DFT results

crystal & space group & method & energy of mixing from CdS and ZnS in the R3m structure [meV/atom] \\
\hline
ordered Zn$_{0.75}$Cd$_{0.25}$S & Pm, #6 & Stillinger-Weber (force field) & 14.29 \\